Calculated properties

r2SCAN+rVV10 predicts that the reaction Br* + H* → HBr(g) (recombinative desorption) at the two atoms of one dimer (Ge-Br and Sn-H) on otherwise bare Ge(001)-(2×1) (2.56 nm² cell) has a d(Br–H) at the TS (bond formed) of 1.58 Å, a transition-state interatomic distance of the Sn–H bond broken in the reaction of 2.21 Å, a transition-state interatomic distance of the Ge–Br bond broken in the reaction of 2.72 Å and a lower bound on ν_imag at the transition state of 90 1/cm.